potassium sodium rhodium oxide (K3NaRh2O6) (#12) / DFT-r2SCAN / ⟨q_Bader⟩(K): 0.82 e / ⟨q_Bader⟩(Na): 0.86 e / ⟨q_Bader⟩(Rh): 1.53 e / ⟨q_Bader⟩(O): -1.06 e
dolomite-type BaSn(BO3)2 / DFT-r2SCAN / ⟨q_Bader⟩(Ba): 1.69 e / ⟨q_Bader⟩(Sn): 2.69 e / ⟨q_Bader⟩(B): 2.42 e / ⟨q_Bader⟩(O): -1.53 e
C14H6Br2O2 (#2) / r2SCAN+rVV10 / ⟨q_Bader⟩(C): 0.13 e / ⟨q_Bader⟩(H): 0.11 e / ⟨q_Bader⟩(O): -1.14 e / ⟨q_Bader⟩(Br): -0.07 e
intermetallic LaAu2Zn (#62) / DFT-r2SCAN / ⟨q_Bader⟩(La): 1.61 e / ⟨q_Bader⟩(Au): -0.93 e / ⟨q_Bader⟩(Zn): 0.25 e
intermetallic PtAu2Sn4 (#12) / DFT-r2SCAN / ⟨q_Bader⟩(Pt): -0.98 e / ⟨q_Bader⟩(Au): -0.82 e / ⟨q_Bader⟩(Sn): 0.65 e
cesium protactinium uranium sulfide (Cs4PaU3S12) (#229) / r2SCAN+rVV10 / ⟨q_Bader⟩(Cs): 0.81 e / ⟨q_Bader⟩(Pa): 2.34 e / ⟨q_Bader⟩(U): 2.18 e / ⟨q_Bader⟩(S): -1.01 e
Na3(CO3)Cl (#167) / DFT-r2SCAN / ⟨q_Bader⟩(Na): 0.88 e / ⟨q_Bader⟩(C): 2.33 e / ⟨q_Bader⟩(O): -1.37 e / ⟨q_Bader⟩(Cl): -0.85 e
strontium iridium indium germanide (Sr3IrIn3Ge2) (#189) / DFT-r2SCAN / ⟨q_Bader⟩(Sr): 1.32 e / ⟨q_Bader⟩(Ir): -1.54 e / ⟨q_Bader⟩(In): 0.09 e / ⟨q_Bader⟩(Ge): -1.35 e
GeSe (Pmmn) / DFT-r2SCAN / ⟨q_Bader⟩(Ge): 0.71 e / ⟨q_Bader⟩(Se): -0.71 e
sodium silver titanium sulfide (Na2Ag2TiS4) (#121) / r2SCAN+rVV10 / ⟨q_Bader⟩(Na): 0.87 e / ⟨q_Bader⟩(Ag): 0.35 e / ⟨q_Bader⟩(Ti): 1.76 e / ⟨q_Bader⟩(S): -1.05 e
Y2IrAl3 (P63/mmc) / DFT-r2SCAN / ⟨q_Bader⟩(Y): 1.50 e / ⟨q_Bader⟩(Ir): -4.20 e / ⟨q_Bader⟩(Al): 0.40 e
Sr2Co(BO3)2 (#12) / r2SCAN+U / ⟨q_Bader⟩(Sr): 1.64 e / ⟨q_Bader⟩(Co): 1.44 e / ⟨q_Bader⟩(B): 2.39 e / ⟨q_Bader⟩(O): -1.58 e
Cs3PmSb2O6 (#164) / DFT-r2SCAN / ⟨q_Bader⟩(Cs): 0.82 e / ⟨q_Bader⟩(Pm): 2.26 e / ⟨q_Bader⟩(Sb): 1.70 e / ⟨q_Bader⟩(O): -1.35 e
barium gallium antimonide (Ba4GaSb4) (#137) / r2SCAN+rVV10 / ⟨q_Bader⟩(Ba): 1.31 e / ⟨q_Bader⟩(Ga): 0.12 e / ⟨q_Bader⟩(Sb): -1.33 e
thallium tungsten fluoride (Tl2WF6) (#14) / r2SCAN+U / ⟨q_Bader⟩(Tl): 0.91 e / ⟨q_Bader⟩(W): 2.72 e / ⟨q_Bader⟩(F): -0.76 e
KSc5Po8 (#12) / r2SCAN+rVV10 / ⟨q_Bader⟩(K): 0.85 e / ⟨q_Bader⟩(Sc): 1.62 e / ⟨q_Bader⟩(Po): -1.12 e